DFT results

Task: estimate the HSE result for an yttrium carbodiimide(010) slab (space group C2/m) (top layer Y2C3N6, then Y2C3N6, from the bulk band edges).
Answer: conduction band minimum below the vacuum level 2.44 eV

Q: What does r2SCAN+rVV10 with HSE06 band edges give for F_Te in CdZn4Te4S (space group Imm2) (Wyckoff position 4d (0, 0.3, 0.3), growth conditions most favorable for the defect)?
A: The defect formation energy at mid-gap is 1.65 eV.

Q: What does HSE give for F on O's site in SbOF3 (space group P-1) (site 2i at 0.03 0.77 0.68)?
A: The transition level (+1/-1) above Ev is 3.42 eV and the transition level (+1/-1) below Ec is 1.48 eV.

Q: What does r²SCAN give for a beta-magnesium pyrovanadate(001) slab (top layer O, then O, Mg and V)?
A: The surface energy γ is 0.66 J/m².

Q: What does r2SCAN with HSE06 band edges give for C_Ga in iron trigallide (space group P42/mnm) (Wyckoff 4c, x = 0, y = 0.5, z = 0, in the chemical potential limit that most favors the defect) (remark: further charges may be stable)?
A: The defect formation energy at mid-gap is 2.58 eV.

Task: estimate the r2SCAN with HSE06 band edges result for As vacancy in BaZn2(AsO4)2 (space group P21/c) (site 4e at 0.06 0.09 0.74).
Answer: unpaired electron count at charge +3 0.00, unpaired electron count at charge +2 1, unpaired electron count at charge +1 0.00, unpaired electron count at charge 0 1, unpaired electron count at charge -1 0.00 and unpaired electron count at charge -2 1

Task: estimate the HSE result for the (Vac_Si–B_Si) defect complex in 4H-silicon carbide (remark: B_Si–v_Si(0) can rearrange into a lower defect; B_Si–v_Si can rearrange into a lower defect).
Answer: acceptor level (0/-1) above Ev 1.03 eV and acceptor level (0/-1) below Ec 2.11 eV

Q: What does r2SCAN+rVV10 give for a SnTe2S6(40-1) slab (space group C2/m) (top layer S, then Te, from the bulk band edges)?
A: The conduction band minimum below the vacuum level is 4.92 eV.

Q: What does r2SCAN with HSE06 band edges give for As on Se's site in Cu3VSe4 (space group P-43m) (remark: further charges may be stable)?
A: The unpaired electron count at charge 0 is 1 and the unpaired electron count at charge -1 is 0.00.

Q: What does r2SCAN+U give for a BaCaFeF7(111) slab (space group P2/c) (top layer F, then 3 F)?
A: The offset of occupied surface levels above the VB edge is 0.38 eV, the offset of the empty surface band minimum below the bulk CBM is 0.30 eV and the direction-averaged surface stress (tensile positive) is 0.8 N/m.

Task: estimate the r²SCAN result for the (Vac_Sc–Si_Sc) defect complex in cubic scandium oxide (remark: the host may rearrange around Si_Sc–v_Sc(+1)).
Answer: binding energy of the complex (> 0 is attractive) for Si_Sc^{+1} + Vac_Sc^{0} -> (Si_Sc–Vac_Sc)^{+1} 1.07 eV

Q: What does r2SCAN+rVV10 with HSE06 band edges give for interstitial H in AgCdInSe3 (space group Cm) (in the growth that favours it most)?
A: The defect formation energy at mid-gap is 1.14 eV.

Task: estimate the r²SCAN result for a barium titanate(001) slab (space group C2221) (top layer BaO2 (out of BaO3), then Ti, from the bulk band edges).
Answer: IP 4.70 eV

Q: What does r²SCAN give for a Zn2InGa2(001) slab (space group I4/mmm) (top layer a half-occupied layer of In, then Zn)?
A: The shift of the outer In atoms toward the vacuum, relative to the slab midplane is -0.24 Å.

Q: What does HSE give for an AgIn5Te8(001) slab (space group P-42m) (top layer a half-occupied layer of Ag, then 2 Te, from the bulk band edges)?
A: The conduction band minimum below the vacuum level is 4.37 eV.

Q: What does HSE give for a vacancy of As next to a vacancy of Ga in zinc-blende GaAs (space group F-43m)?
A: The metastable acceptor level (0/-1) above Ev is 0.99 eV, the metastable acceptor level (0/-1) below Ec is 0.36 eV, the metastable double acceptor level (-1/-2) above Ev is 0.51 eV and the metastable double acceptor level (-1/-2) below Ec is 0.83 eV.